Calculated properties

rev-vdW-DF2//r2SCAN+rVV10 gives the reaction Mo(NtBu)2(NMe2)2 → Mo(NtBu)(NMe2)2* + NtBu* (Mo(NtBu)2(NMe2)2 = bis(tert-butylimido)bis(dimethylamido)molybdenum) at a full inhibitor layer of butanethiol (bound by BuSH → C4H9S* + ½ H2; 6.1 per nm²) on bare (110) face of tungsten (surface cell area 1.48 nm²) (remark: not checked against measurements; a surface atom is drawn up, over an unknown barrier; the top may be a constrained point on the way into the layer) an E$_{TS}$ relative to the separated reactants of 9.11 eV and a ΔE$_{TS}$, inhibited minus uninhibited surface, each at its best site of 13.56 eV.
transition-state theory on ωB97M-V//r2SCAN+rVV10 gives MoO2Cl2 adsorbed on a full inhibitor layer of ethanol (bound by EtOH + OH* → C2H5O* + H2O; 3.4 per nm²), less one molecule per cell, on amorphous MoO$_3$ with an OH density of 4.1 nm⁻², as a model of native Mo oxide (surface cell area 1.46 nm²) (remark: not checked against measurements; one patch of a glass that a learned potential made; with estimated vibrations) an activation energy for molecular desorption from the Arrhenius equation at 400 °C of 0.69 eV, a common logarithm of k$_{des}$ in s⁻¹ for the molecularly adsorbed species leaving intact at 250 °C of 11.5 and a common logarithm of k$_{des}$ in s⁻¹ for the molecularly adsorbed species leaving intact at 400 °C of 13.0.
transition-state theory on rev-vdW-DF2//r2SCAN+rVV10 predicts that tetrakis(dimethylamido)hafnium adsorbed on a full inhibitor layer of 3-hexyne (bound by hexyne → C6H10*; 0.6 per nm²) on disordered RuO2 layer on Ru(0001), with 3.8 OH per nm² (a model of ruthenium's native oxide) (1.57 nm² cell, gas at 10 Pa) (remark: not checked against measurements; its electronic state is in doubt; one patch of a glass that a learned potential made; with estimated vibrations) has a log10(equilibrium coverage) of the molecularly adsorbed species at 250 °C, as a fraction of sites and with reactions neglected of 0.0.
transition-state theory on optB88-vdW//r2SCAN+rVV10 predicts that the reaction Ge-H* + B2H6 → Ge-B2H5* + H2 on Si$_{0.5}$Ge$_{0.5}$(100)(2×1) at 1 ML H coverage (one H on each dimer atom) (surface cell area 1.22 nm², p = 10 Pa) (remark: r2SCAN+rVV10 missed its lab check on sticking probabilities; one random arrangement of the alloy; other bonds change too) has an Arrhenius activation energy of the reaction from the adsorbed state at 250 °C of 1.26 eV, a base-10 logarithm of the unimolecular rate constant from the adsorbed state in s⁻¹ at 250 °C of -0.1, a log10(k$_{rev}$/s⁻¹) at 250 °C of -1.7 and a log10 of the reactive sticking coefficient at 250 °C of -12.8.
transition-state theory on optB88-vdW//r2SCAN+rVV10 predicts that the reaction Hf(NMe2)4 → C8H23HfN4* + H* (by C-H scission; Hf(NMe2)4 = tetrakis(dimethylamido)hafnium) at a full inhibitor layer of 1,3-diisopropylimidazol-2-ylidene (bound by IiPr → IiPr*; 1.3 per nm²) on bare (111) face of copper (surface cell area 1.48 nm², p = 10 Pa) (remark: not checked against measurements; assumes that the H is carried off; with estimated vibrations) has a log10 of the net rate per site in s⁻¹ at 150 °C, ignoring competing reactions of -11.3, a log10 of the net rate per site in s⁻¹ at 250 °C, ignoring competing reactions of -10.2 and a log10 of the net rate per site in s⁻¹ at 350 °C, ignoring competing reactions of -9.4.
HSE06-D3(BJ)//r2SCAN+rVV10 predicts that the reaction O-H* + MoCl5 → O-MoCl4* + HCl at a full inhibitor layer of (dimethylamino)dimethyl(octyl)silane (bound by SiMe2(nOct)(NMe2) + H* → SiC10H23* + C2H7N; 2.8 per nm²) on OH-terminated amorphous SiO$_2$ (4.1 OH nm⁻²) (surface cell area 1.45 nm²) (remark: not checked against measurements; a higher saddle may lie on the way; an unconfirmed saddle; one patch of a glass that a learned potential made; the slab has a lower form) has an E$_{TS}$ relative to the separated reactants of 2.56 eV, an activation energy E$_a$ referenced to the adsorbed state of 3.54 eV and a ΔE$_{TS}$, inhibited minus uninhibited surface, each at its best site of 3.07 eV.
transition-state theory on r2SCAN+rVV10 gives the reaction HfCp2Me2 → C12H15Hf* + H* (by C-H scission; HfCp2Me2 = bis(cyclopentadienyl)dimethylhafnium) at a full inhibitor layer of butanal (bound by butanal → C4H7O* + ½ H2; 3.8 per nm²), less one molecule per cell, on bare (0001) face of ruthenium (surface cell area 1.57 nm², p = 10 Pa) (remark: not checked against measurements; an unconfirmed saddle; assumes that the H is carried off; with estimated vibrations) a log10 of the net rate per site in s⁻¹ at 150 °C, ignoring competing reactions of 4.1, a log10 of the net rate per site in s⁻¹ at 250 °C, ignoring competing reactions of 4.1 and a log10 of the net rate per site in s⁻¹ at 350 °C, ignoring competing reactions of 3.8.
transition-state theory on ωB97M-V//r2SCAN+rVV10 gives the reaction Co(CO)2* + H2 → CoH(CO)2* + H* (with that H on an atom that held the fragment) on amorphous Al$_2$O$_3$ (7.2 OH per nm²) after chemisorption of cyclopentadienylcobalt dicarbonyl as O-Co(CO)$_2$* at O-H* sites with release of CpH (surface cell area 1.11 nm², p = 10 Pa) (remark: not checked against measurements; one patch of a glass that a learned potential made; the slab has a lower form; with estimated vibrations) a base-10 logarithm of the unimolecular rate constant from the adsorbed state in s⁻¹ at 250 °C of 2.4.
transition-state theory on rev-vdW-DF2//r2SCAN+rVV10 gives the reaction [C4H9S]* + MoO2Cl2 → Cl* + [C4H9S]MoO2Cl at a full inhibitor layer of butanethiol (bound by BuSH → C4H9S* + ½ H2; 5.0 per nm²) on Mo(110) with a (2×1) array of threefold-coordinated O adatoms at a coverage of 0.5 ML (surface cell area 1.82 nm², p = 10 Pa) (remark: not checked against measurements; from a constrained structure, not a true saddle; the separated products may be too high; the top may be a constrained point on the way into the layer; with estimated vibrations) a log10 of the net rate per site in s⁻¹ at 250 °C, ignoring competing reactions of -11.0, a log10 of the net rate per site in s⁻¹ at 400 °C, ignoring competing reactions of -8.7 and a log10 of the net rate per site in s⁻¹ at 550 °C, ignoring competing reactions of -7.1.
r2SCAN+rVV10 predicts that butanethiol adsorbed on hydroxyl-covered (-111) face of monoclinic-phase HfO$_2$ with 2.3 singly coordinated and 2.3 bridging OH species per nm² (surface cell area 1.31 nm²) (remark: not checked against measurements) has an adsorption energy for molecular (undissociated) adsorption, negative if favorable of -1.26 eV.
transition-state theory on r2SCAN+rVV10 gives tricarbonyl(trimethylenemethane)ruthenium adsorbed on a full inhibitor layer of diethyl sulfide (bound by Et2S → C2H5S* + C2H5*; 2.2 per nm²) on bare TiN(100) (1.78 nm² cell, gas at 10 Pa) (remark: not checked against measurements; with estimated vibrations) a log10(equilibrium coverage) of the molecularly adsorbed species at 250 °C, as a fraction of sites and with reactions neglected of -6.2.
transition-state theory on rev-vdW-DF2//r2SCAN+rVV10 predicts that the reaction HfCl4 → HfCl3* + Cl* at a full inhibitor layer of butanethiol (bound by BuSH + OH* → C4H9S* + H2O; 5.8 per nm²), less one molecule per cell, on hydroxylated hexagonal La2O3(0001), with 10.0 OH per nm² (1.20 nm² cell, gas at 10 Pa) (remark: not checked against measurements; from a constrained structure, not a true saddle; other bonds change too; the inhibitors move aside, over an unknown barrier; the slab has a lower form; the surface has many forms, and lower ones may exist; the top may be a constrained point on the way into the layer; with estimated vibrations) has a base-10 logarithm of the unimolecular rate constant from the adsorbed state in s⁻¹ at 250 °C of 4.0.
RPBE//r2SCAN+rVV10 gives the reaction Ru(chd)(CO)3 → Ru(chd)(CO)2* + CO* (Ru(chd)(CO)3 = tricarbonyl(1,3-cyclohexadiene)ruthenium) on bare TaN(100) (cubic, distorted) (surface cell area 1.54 nm²) (remark: r2SCAN+rVV10 missed its lab check on barriers; a structure isn't fully relaxed; its electronic state is in doubt; the ideal slab's distortion is peculiar to this cell; the saddle may be that of another motion) an activation energy E$_a$ referenced to the adsorbed state of 0.39 eV and an E$_{TS}$ relative to the separated reactants of -0.02 eV.
HSE06-D3(BJ)//r2SCAN+rVV10 predicts that the reaction [C4H9S]* + Ru(tmm)(CO)3 → [C4H9S]Ru(tmm)(CO)2* + CO (Ru(tmm)(CO)3 = tricarbonyl(trimethylenemethane)ruthenium) at a full inhibitor layer of butanethiol (bound by BuSH + NH2* → C4H9S* + NH3; 3.4 per nm²), less one molecule per cell, on Si(100)-(2×1) surface with one NH$_2$ and one H per dimer and all NH$_2$ groups aligned on one side of the row (surface cell area 1.18 nm²) (remark: not checked against measurements) has a final-state energy with products adsorbed, relative to reactants at infinite separation of 0.90 eV.
transition-state theory on rev-vdW-DF2//r2SCAN+rVV10 gives HfCl4 adsorbed on a full inhibitor layer of pinacolborane (bound by HBpin + H* → BC6H12O2* + H2; 1.7 per nm²), less one molecule per cell, on amorphous Si$_3$N$_4$ surface with 4.3 NH$_2$ nm⁻² and 4.3 NH nm⁻² (surface cell area 1.16 nm², p = 10 Pa) (remark: not checked against measurements; one patch of a glass that a learned potential made; the slab has a lower form; with estimated vibrations) a log10(equilibrium coverage) of the molecularly adsorbed species at 250 °C, as a fraction of sites and with reactions neglected of 0.0.